DFT results

Compound, Space group, System, Theory, Result
tetragonal Mo3W, No. 123, +1.5% biaxial strain in the (001) plane, EAM (force field), "energy relative to the unstrained cell 11.46 meV/atom; mean in-plane stress, positive in tension 7.659 GPa"
wurtzite GaP, P63mc, +1.2% shear strain between [11-20] and [0001], GFN1-xTB (tight binding), energy relative to the unstrained cell 0.320 meV/atom; shear stress 0.382 GPa
tetragonal NiCoSi4, No. 123, -1.5% biaxial strain in the (001) plane, GFN1-xTB (tight binding), "energy relative to the unstrained cell 2.422 meV/atom; mean in-plane stress, positive in tension -1.670 GPa"
Ta2O5, Cmmm, "+2% biaxial strain in the (100) plane, other dimensions held", PET-OMAD-S (machine-learned potential), "energy relative to the unstrained cell 18.64 meV/atom; mean in-plane stress, positive in tension 10.39 GPa"
monoclinic CrMo2Sc, No. 10, +2% biaxial strain in the (100) plane, MACE-MPA-0 (machine-learned potential), "energy relative to the unstrained cell 8.045 meV/atom; mean in-plane stress, positive in tension 3.927 GPa"
hexagonal WSeS (tungsten sulfide selenide), No. 187, -2.25% uniaxial strain along [11-20], SevenNet-0+D3(BJ) (machine-learned potential), "energy relative to the unstrained cell 3.304 meV/atom; uniaxial stress, positive in tension -2.476 GPa"
Sn2Pt2S7Se, Cm, -3% uniaxial strain along [010], PET-OMAD-S (machine-learned potential), "energy relative to the unstrained cell 4.407 meV/atom; uniaxial stress, positive in tension -2.195 GPa"
tetragonal AlGa2N3, No. 119, +4.5% shear strain between [100] and [001], DFT (PBEsol), energy relative to the unstrained cell 11.17 meV/atom; shear stress 7.187 GPa